gaseous GeBr4, name: germanium tetrabromide / ωB97X-D3(BJ) / centre-to-ligand Ge–Br distance 2.263 Å / minimum bond angle θ(Br–Ge–Br) 109 deg / largest ∠Br–Ge–Br 110 deg